Compound & Space group & System & Method & Remark & Result \\
\hline
L12 Ru₃Nb & - & iridium-on-ruthenium substitution, 1 in 24 & PBEsol & - & substitutional energy -0.79 eV \\
TiVO4 & Pmma & (100) surface, 5.7 Å film & r2SCAN & - & specific surface energy 0.67 J/m2 \\
Cu₄Ti₃Ge₂ & P31m & neutral copper on the titanium site, 27-atom cell, from the pure elements & BEEF-vdW & doubtful: it includes the strain energy of another functional's geometry & E_form 1.63 eV \\
RhNb & P4/mmm & lead-on-niobium substitution, 1 in 16 & LDA & - & DOS within ~0.4 eV of E_F 0.823 states/eV per atom \\
GaInCu₂Te₄ & I4̄2m & zinc-on-gallium substitution, 1 in 4 & PET-MAD-S 1.6 (machine-learned potential) & - & substitutional energy -0.10 eV \\
InTaO4 & I41md & - & HSE06 & - & calculated largest energy gap near the Fermi level 4.318 eV; calculated ε(lowest unoccupied) − ε(highest occupied) 4.318 eV \\
Zn₅MgO₆ & P2 & neutral zinc vacancy (site 3 of 3), 24-atom cell & PBEsol & doubtful: it relaxed to a cell whose proportions differ from the given one's by over 8% & net spin magnetic moment per cell 1.812 μ_B; largest local magnetic moment (spin contribution) 0.286 μ_B \\
CeC3O6H3 & R3m & - & r2SCAN+SOC & - & DOS within ~0.4 eV of E_F 0.224 states/eV per atom; largest local magnetic moment (spin contribution) 0.953 μ_B; maximum absolute m_orb over all atomic sites 0.268 μ_B \\
Ga₂In₄N₅As & P1 & neutral gallium on the indium site (site 1 of 4), 24-atom cell, from the pure elements & BEEF-vdW & doubtful: it includes the strain energy of another functional's geometry & E_form -1.15 eV \\
V₅B₆ & Cmmm & iron-on-vanadium substitution (site 2 of 3), 1 in 20 & r2SCAN+rVV10 & doubtful: it includes the strain energy of another functional's geometry & substitutional energy 1.77 eV \\
AlZr₂HfN & Cmcm & - & r2SCAN & - & DOS within ~0.4 eV of E_F 0.518 states/eV per atom; G_VRH 98.92 GPa; Young's modulus (Voigt–Reuss–Hill average) 243.4 GPa; mixing enthalpy with respect to Cmcm Hf₃AlN and Cmcm Zr₃AlN 3.274 meV per atom; ν (Hill average) 0.230; polycrystalline P-wave velocity 6.036 km s⁻¹ \\
Mo2Al & P-3m1 & - & v2-sregTM & - & DOS within ~0.2 eV of E_F 0.498 states/eV per atom; ⟨v_F⟩ 5.961 10⁵ m/s \\
AlW₂ & P3̄m1 & - & r2SCAN & - & length of lattice vector a 4.439 angstrom; cell length c 2.724 angstrom; ρ 14.10 g/cm3; mean distance to the closest neighbouring atom 2.684 angstrom; closest atom–atom distance 2.664 angstrom \\
ScY₄Sb₅ & - & (100)-oriented film, about 14 Å thick ({310} on the underlying cubic axes) & rev-vdW-DF2 & - & E_vac − E_F 4.35 eV \\
CaAl2Si2-type Mg₂BaAs₂ (112̄0) surface & - & 13.4 Å film & HSE12s+SOC & doubtful: it includes the strain energy of another functional's geometry & specific surface energy 0.72 J/m2 \\
CuCoF₆ & C2/m & silver-on-copper substitution, 1 in 4 & r2SCAN+rVV10 & doubtful & length of lattice vector a 4.827 angstrom; lattice constant b 8.185 angstrom; cell length c 4.824 angstrom; average distance from the dopant site to its 6 nearest neighbors 2.067 angstrom; change in cell volume per atom 2.156 % \\
Mg4Pt2PdAu & R-3m & Ga substituting for Pt, 1 in 8 & rev-vdW-DF2 & - & DOS within ~0.4 eV of E_F 0.329 states/eV per atom \\
ScZr2N3 & P-3m1 & - & TM & doubtful: it includes the strain energy of another functional's geometry & E_form -1.95 eV atom⁻¹ \\
CuGe2As3 & Cm & Se substituting for As (next to 2 Cu and 2 Ge), 1 in 15 & LDA & - & substitutional energy 0.00 eV \\
Sn2PtSe6 & P-31m & - & r2SCAN+rVV10 & - & length of lattice vector a 6.539 angstrom; cell length c 6.122 angstrom; ρ 6.639 g/cm3; mean distance to the closest neighbouring atom 2.559 angstrom; average spacing between neighboring layers 6.122 angstrom \\
IrAsTe (100) surface & Pmn2₁ & 17.7 Å film & PBEsol & - & E_vac − E_F 4.87 eV \\
SnCu₂LaSb (110) surface & P4/nmm & 4.4 Å film & HSE06 & doubtful: it includes the strain energy of another functional's geometry & specific surface energy 0.88 J/m2 \\
CaYCuTe3 & P21/m & (010) surface, 8.4 Å film & PET-OMAD-S+D3(BJ) (machine-learned potential) & - & specific surface energy 1.00 J/m2 \\
nickel chloride (NiCl₂) & P6₃mc & tellurium-on-chlorine substitution (site 2 of 2), 1 in 16 & PBEsol & doubtful: it includes the strain energy of another functional's geometry & substitutional energy 1.66 eV \\